First-principles data

DFT-PBE run on tetragonal cesium lead tin iodide Cs2PbSnI6 in P4/m, tetragonal (remark: doubtful: it includes the strain energy of another functional's geometry) finished: ΔHf = -1.14 eV/atom
DFT-PBEsol run on orthorhombic Lu-Bi compound LuBi2 in Cmce, orthorhombic finished: ΔHf = -0.48 eV/atom
r²SCAN+rVV10 run on wurtzite SnC in P63mc, started as wurtzite finished: ΔHf = 0.67 eV/atom
DFT-PBE run on orthorhombic La-Cd-Pb compound La2CdPb in Amm2, orthorhombic finished: ΔHf = -0.45 eV/atom
AM05 run on rhombohedral sodium lithium osmium oxide Na2LiOs2O6 in R-3, rhombohedral finished: ΔHf = -1.33 eV/atom
SevenNet-0 (machine-learned potential) run on hexagonal titanium nickel silicide TiNiSi in P-62m, hexagonal finished: ΔHf = -0.80 eV/atom
DFT-r2SCAN run on cubic Ta-W-Nb compound TaW2Nb in F-43m, cubic finished: ΔHf = -0.07 eV/atom
DFT-PBE run on Pr2Cr3Co14 in R-3m finished: ΔHf = 0.04 eV/atom
DFT (LDA) run on trigonal PdPtSbPb in P3m1, trigonal (remark: doubtful: it includes the strain energy of another functional's geometry) finished: ΔHf = -0.36 eV/atom
PET-OMat-S (machine-learned potential) run on HfZrSiGeTe8, sheet finished: ΔHf = -0.47 eV/atom
PBE+D4 run on trigonal Cd2PCl in P3m1, trigonal finished: ΔHf = -0.36 eV/atom
AM05 run on orthorhombic titanium tantalum molybdenum silicide Ti2TaMoSi4 in Pmm2, orthorhombic (remark: doubtful: it includes the strain energy of another functional's geometry) finished: ΔHf = -0.49 eV/atom
DFT-PBEsol run on trigonal tin lead carbide SnPb3C4 in P3m1, trigonal finished: ΔHf = 1.29 eV/atom
DFT-PBE run on hexagonal Y-Fe-Al compound Y10FeAl3 in P6_3/mmc, hexagonal finished: ΔHf = -0.22 eV/atom
PBE+U run on tetragonal manganese zinc chromium oxide MnZnCr4O8 in I-4m2, tetragonal finished: ΔHf = -2.30 eV/atom
DFT-PBEsol run on tetragonal SiSn in I-4m2, tetragonal finished: ΔHf = 0.27 eV/atom
MACE-MPA-0+D3(BJ) (machine-learned potential) run on In2TeSe in P3m1 finished: ΔHf = -0.37 eV/atom
DFT (LDA) run on triclinic GeSiN2O in P1, triclinic, P1-type order, 52% pairs of dissimilar atoms finished: ΔHf = -1.40 eV/atom
PET-MAD-S 1.6 (machine-learned potential) run on tetragonal Cs2SnGeBr6 in P4/mmm, tetragonal finished: ΔHf = -1.41 eV/atom
PET-OMAD-S (machine-learned potential) run on monoclinic Cu2NCl in C2, monoclinic finished: ΔHf = 0.28 eV/atom
DFT-PBE run on 3C-SiC in F-43m, cubic finished: ΔHf = -0.27 eV/atom [measured: formation enthalpy = -66.9 kJ/mol (cubic, 298 K)]
DFT-r2SCAN run on VSnTe4 in P3m1, spins ferromagnetic (remark: doubtful: it includes the strain energy of another functional's geometry) finished: ΔHf = -0.22 eV/atom
MACE-MPA-0 (machine-learned potential) run on monoclinic Fe-Co-Pt compound FeCoPt in C2/m, monoclinic finished: ΔHf = -0.08 eV/atom
PBE+U run on Ag10CoPb3O12 in C2 finished: ΔHf = -0.77 eV/atom